Calculated properties

G₀W₀@r2SCAN gives NaLi$_2$AsO$_4$ (No. 31) a G_0W_0 lifetime τ$_e$ at E − E$_{CBM}$ = 15 eV of 6.02 fs. G₀W₀@r2SCAN gives wurtz-stannite Li$_2$CdGeS$_4$ a G_0W_0 lifetime τ$_e$ at E − E$_{CBM}$ = 15 eV of 0.75 fs. G₀W₀@r2SCAN predicts that Ag$_2$Al$_2$Te$_3$Se (No. 5) has a G_0W_0 lifetime τ$_e$ at E − E$_{CBM}$ = 15 eV of 0.54 fs.